Calculated properties

At the PBEsol level, the (100) surface of TlInSe (C2/m) (10.8 Å film) shows a work function of 3.62 eV.
At the optB86b-vdW level, neutral V_Sc (13-fold site) in Mg3Sc4Rh (P4/mmm) (supercell of 32 atoms) (remark: doubtful: a missing or small moment may come from starting with too little spin, or none) shows a net spin moment of the cell of 0.008 μB and a largest spin moment on one atom of 0.008 μB.
At the HSE06 level, MnCr2WO8 (Cmmm) (remark: not the ground state) shows a largest spin moment on one atom of 2.905 μB.
At the GAM level, Pb_Cu in cupric oxide (CuO) (P4_2/mmc) (1 out of 16) shows a density of states within about 0.4 eV of the Fermi level of 0.589 states/eV per atom.
According to r²SCAN+D3(BJ), a (001)-oriented surface of hafnium disulfide (HfS2) (Fd-3m) (film thickness 12.8 Å) has an ionization energy of 6.07 eV.
At the r²SCAN+SOC level, the (010) Ag2TlAsS4 surface (I222) (film thickness 6.8 Å) (remark: doubtful: it includes the strain energy of another functional's geometry) shows a surface energy of 0.19 J/m2.
According to r2SCAN, W substituting for Mo in Mo4GaS8 (F-43m) (6.25% W) (remark: doubtful) has a net spin moment of the cell of 3.981 μB.
According to HISS, a (100) thin film of SrPd2Sb2 (thickness ≈ 14 Å, Pt substituted for the outermost Pd) has a density of states within about 0.2 eV of the Fermi level of 0.371 states/eV per atom.